First-principles data

With r2SCAN+rVV10, we obtain for polar orthorhombic (Pca21) Hf0.5Zr0.5O2 with Se on 3.12% of the anion sites (cell and ions relaxed to zero stress, single Hf16Zr16O62Se2 SQS cell, single-domain state, 1 along the long axis, 3 along P measured from the fluorite phase) (remark: not checked against measurements) a C44 of 63 GPa, a C55 of 90 GPa and a C66 of 127 GPa.
With DFT (PBEsol), we obtain for (Sr, H) co-doped anatase TiO2 (1 Sr_Ti + 2 H_i in 8 f.u.) (lowest-energy configuration found, zero stress) (remark: the same calculation in r2SCAN+rVV10 missed its lab check; the rutile cell is partly reconstructed; these methods wrongly put other TiO2 phases below rutile) a relative energy (rutile = 0) of -86.4 meV per formula unit.